POFCl2 in #14, at 2 GPa by rVV10 → lowest optical phonon at the zone centre (negative if imaginary) 33.16 cm⁻¹
La2YFe3Si6 in C2/m, +2.25% shear strain between [100] and [010] by r2SCAN → density of states within about 0.4 eV of the Fermi level 0.702 states/eV per atom, energy relative to the unstrained cell 1.745 meV/atom, shear stress 1.450 GPa